spin-polarised G0W0@HSE06 gives iron(II) oxide in Immm, no. 71 (start: HSE06) an energy of the lowest unoccupied d state relative to the CBM (G0W0 on HSE06) of 1.14 eV.